First-principles data

Q: What does LAK with a full core hole on r2SCAN geometries give for an O atom (neighbours Zn at 1.95 Å (which has 4 O), In at 2.11 Å (5 O), In at 2.16 Å (6 O), In at 2.24 Å (6 O)) in amorphous In-Ga-Zn-O (In:Ga:Zn = 2:2:1) (defect-free, quenched sample 3, 1 eV broadening, energy scale calibrated to ZnO's measured peak) (remark: such values missed their lab check; a learned potential made the glass)?
A: The onset of the O K-edge absorption (where the cross-section reaches 0.25 Mb) is 531.82 eV, the centroid of the O K-edge absorption (over 528 to 548 eV) is 538.59 eV, the peak energy of the O K-edge absorption (1st of 5 peaks) is 533.5 eV, the peak energy of the O K-edge absorption (2nd of 5 peaks) is 535.2 eV, the peak energy of the O K-edge absorption (3rd of 5 peaks) is 538.7 eV and the peak energy of the O K-edge absorption (4th of 5 peaks) is 543.9 eV.

Q: What does LAK with a full core hole on r2SCAN geometries give for an O atom (neighbours Ga at 1.90 Å (which has 4 O), In at 2.12 Å (5 O), In at 2.30 Å (5 O), In at 2.59 Å (6 O); 3.93 Å from the defect) at an O vacancy (charge +2; the missing O was bonded to 1 In, 1 Ga and 1 Zn; nearest metals In at 2.2 Å, Ga at 2.4 Å, Zn at 2.7 Å, Zn at 2.8 Å and In at 3.2 Å) in amorphous-phase InGaZnO₄ (1 eV broadening, energy scale calibrated to ZnO's measured peak) (remark: such values missed their lab check; a learned potential made the glass)?
A: The onset of the O K-edge absorption (where the cross-section reaches 0.25 Mb) is 531.91 eV, the centroid of the O K-edge absorption (over 528 to 548 eV) is 537.98 eV, the peak energy of the O K-edge absorption (1st of 2 peaks) is 533.4 eV and the peak energy of the O K-edge absorption (2nd of 2 peaks) is 535.8 eV.

Q: What does LAK with a full core hole on r2SCAN geometries give for an O atom (neighbours In at 2.05 Å (which has 5 O), In at 2.14 Å (6 O), In at 2.20 Å (6 O)) in amorphous In-Ga-Zn-O (In:Ga:Zn = 2:1:1) (defect-free, quenched sample 1, 1 eV broadening, energy scale calibrated to ZnO's measured peak) (remark: such values missed their lab check; a learned potential made the glass)?
A: The onset of the O K-edge absorption (where the cross-section reaches 0.25 Mb) is 531.21 eV, the centroid of the O K-edge absorption (over 528 to 548 eV) is 538.23 eV, the peak energy of the O K-edge absorption (1st of 3 peaks) is 533.2 eV, the peak energy of the O K-edge absorption (2nd of 3 peaks) is 540.4 eV and the peak energy of the O K-edge absorption (3rd of 3 peaks) is 545.4 eV.

Q: What does r2SCAN with a full core hole give for an O atom (neighbours Zn at 1.97 Å (which has 4 O), Zn at 2.00 Å (4 O), In at 2.03 Å (5 O); 2.81 Å from the defect) at an O vacancy (charge 0; the missing O was bonded to 1 In, 2 Ga and 1 Zn; nearest metals Ga at 1.6 Å, Ga at 1.7 Å, Zn at 1.8 Å, In at 2.8 Å and Ga at 3.2 Å) in amorphous In-Ga-Zn oxide (In:Ga:Zn = 1:3:6) (1 eV broadening, energy scale calibrated to ZnO's measured peak) (remark: such values missed their lab check; a learned potential made the glass)?
A: The onset of the O K-edge absorption (where the cross-section reaches 0.25 Mb) is 530.66 eV, the centroid of the O K-edge absorption (over 528 to 548 eV) is 538.65 eV, the peak energy of the O K-edge absorption (1st of 3 peaks) is 534.0 eV, the peak energy of the O K-edge absorption (2nd of 3 peaks) is 538.2 eV and the peak energy of the O K-edge absorption (3rd of 3 peaks) is 540.6 eV.

Q: What does r2SCAN with half a core hole give for an O atom (neighbours Ga at 1.84 Å (which has 4 O), Ga at 1.87 Å (4 O), Ga at 2.01 Å (5 O)) in amorphous Ga2O3 (defect-free, quenched sample 4, 1 eV broadening, energy scale calibrated to ZnO's measured peak) (remark: such values missed their lab check; a learned potential made the glass)?
A: The onset of the O K-edge absorption (where the cross-section reaches 0.25 Mb) is 532.73 eV, the centroid of the O K-edge absorption (over 528 to 548 eV) is 539.61 eV, the peak energy of the O K-edge absorption (1st of 4 peaks) is 535.5 eV, the peak energy of the O K-edge absorption (2nd of 4 peaks) is 539.0 eV, the peak energy of the O K-edge absorption (3rd of 4 peaks) is 541.6 eV and the peak energy of the O K-edge absorption (4th of 4 peaks) is 545.9 eV.

Q: What does LAK with a full core hole on r2SCAN geometries give for an O atom (neighbours In at 2.06 Å (which has 5 O), In at 2.07 Å (6 O), In at 2.12 Å (6 O)) in amorphous-phase In₂O₃ (defect-free, quenched sample 4, 1 eV broadening, energy scale calibrated to ZnO's measured peak) (remark: such values missed their lab check; a learned potential made the glass)?
A: The onset of the O K-edge absorption (where the cross-section reaches 0.25 Mb) is 531.33 eV, the centroid of the O K-edge absorption (over 528 to 548 eV) is 538.11 eV, the peak energy of the O K-edge absorption (1st of 2 peaks) is 533.5 eV and the peak energy of the O K-edge absorption (2nd of 2 peaks) is 538.1 eV.

Q: What does LAK with a full core hole on r2SCAN geometries give for an O atom (neighbours In at 2.05 Å (which has 4 O), Zn at 2.12 Å (4 O), Zn at 2.14 Å (5 O), Zn at 2.19 Å (5 O); 2.74 Å from the defect) at an O vacancy (charge 0; the missing O was bonded to 1 In and 3 Zn; nearest metals In at 1.7 Å, Zn at 1.8 Å, Zn at 1.9 Å, Zn at 2.3 Å and Zn at 3.4 Å) in non-crystalline In-Zn oxide of metal composition In:Zn = 1:3 (1 eV broadening, energy scale calibrated to ZnO's measured peak) (remark: such values missed their lab check; a learned potential made the glass)?
A: The onset of the O K-edge absorption (where the cross-section reaches 0.25 Mb) is 530.52 eV, the centroid of the O K-edge absorption (over 528 to 548 eV) is 537.86 eV, the peak energy of the O K-edge absorption (1st of 4 peaks) is 533.8 eV, the peak energy of the O K-edge absorption (2nd of 4 peaks) is 535.2 eV, the peak energy of the O K-edge absorption (3rd of 4 peaks) is 536.6 eV and the peak energy of the O K-edge absorption (4th of 4 peaks) is 543.7 eV.

Task: estimate the r2SCAN with half a core hole result for an O atom (neighbours In at 2.12 Å (which has 5 O), In at 2.19 Å (6 O), In at 2.22 Å (6 O), Ga at 2.22 Å (5 O)) in amorphous In-Ga oxide (In:Ga = 1:1) (defect-free, quenched sample 2, 1 eV broadening, energy scale calibrated to ZnO's measured peak) (remark: such values missed their lab check; a learned potential made the glass).
Answer: onset of the O K-edge absorption (where the cross-section reaches 0.25 Mb) 531.13 eV, centroid of the O K-edge absorption (over 528 to 548 eV) 538.42 eV, peak energy of the O K-edge absorption (1st of 2 peaks) 532.7 eV and peak energy of the O K-edge absorption (2nd of 2 peaks) 539.6 eV

Task: estimate the r2SCAN with half a core hole result for an O atom (of a hydroxyl; neighbours Zn at 2.10 Å (which has 4 O), In at 2.28 Å (5 O), In at 2.36 Å (6 O); H at 0.998 Å; 1.0 Å from the defect) at interstitial H (charge +1; as a hydroxyl; nearest metals Zn at 2.5 Å, In at 2.6 Å, In at 2.7 Å, In at 3.1 Å and Ga at 3.2 Å) in amorphous In-Ga-Zn oxide (In:Ga:Zn = 5:1:6) (1 eV broadening, energy scale calibrated to ZnO's measured peak) (remark: such values missed their lab check; a learned potential made the glass).
Answer: onset of the O K-edge absorption (where the cross-section reaches 0.25 Mb) 532.65 eV, centroid of the O K-edge absorption (over 528 to 548 eV) 539.90 eV, peak energy of the O K-edge absorption (1st of 3 peaks) 535.4 eV, peak energy of the O K-edge absorption (2nd of 3 peaks) 539.5 eV and peak energy of the O K-edge absorption (3rd of 3 peaks) 541.6 eV

Task: estimate the LAK with a full core hole on r2SCAN geometries result for an O atom (neighbours Ga at 1.78 Å (which has 4 O), Ga at 1.85 Å (4 O), In at 2.16 Å (6 O); 2.92 Å from the defect) at an O vacancy (charge +2; the missing O was bonded to 1 In and 2 Ga; nearest metals Ga at 2.6 Å, In at 2.7 Å, Ga at 2.8 Å, Zn at 3.3 Å and Ga at 3.3 Å) in amorphous In-Ga-Zn-O (In:Ga:Zn = 2:1:2) (1 eV broadening, energy scale calibrated to ZnO's measured peak) (remark: such values missed their lab check; a learned potential made the glass).
Answer: onset of the O K-edge absorption (where the cross-section reaches 0.25 Mb) 532.24 eV, centroid of the O K-edge absorption (over 528 to 548 eV) 538.71 eV, peak energy of the O K-edge absorption (1st of 2 peaks) 534.9 eV and peak energy of the O K-edge absorption (2nd of 2 peaks) 537.8 eV

Q: What does LAK with a full core hole on r2SCAN geometries give for an O atom (neighbours Zn at 1.89 Å (which has 4 O), Zn at 1.98 Å (4 O), In at 2.04 Å (6 O), In at 2.15 Å (6 O)) in amorphous In-Zn oxide (In:Zn = 1:1) (defect-free, quenched sample 4, 1 eV broadening, energy scale calibrated to ZnO's measured peak) (remark: such values missed their lab check; a learned potential made the glass)?
A: The onset of the O K-edge absorption (where the cross-section reaches 0.25 Mb) is 532.29 eV, the centroid of the O K-edge absorption (over 528 to 548 eV) is 538.61 eV, the peak energy of the O K-edge absorption (1st of 2 peaks) is 534.4 eV and the peak energy of the O K-edge absorption (2nd of 2 peaks) is 537.1 eV.

Task: estimate the LAK with a full core hole on r2SCAN geometries result for an O atom (neighbours In at 2.01 Å (which has 4 O), In at 2.08 Å (6 O), In at 2.11 Å (5 O)) in non-crystalline In-Ga oxide of metal composition In:Ga = 3:1 (defect-free, quenched sample 2, 1 eV broadening, energy scale calibrated to ZnO's measured peak) (remark: such values missed their lab check; a learned potential made the glass).
Answer: onset of the O K-edge absorption (where the cross-section reaches 0.25 Mb) 530.75 eV, centroid of the O K-edge absorption (over 528 to 548 eV) 538.46 eV, peak energy of the O K-edge absorption (1st of 5 peaks) 532.9 eV, peak energy of the O K-edge absorption (2nd of 5 peaks) 535.2 eV, peak energy of the O K-edge absorption (3rd of 5 peaks) 538.9 eV and peak energy of the O K-edge absorption (4th of 5 peaks) 543.6 eV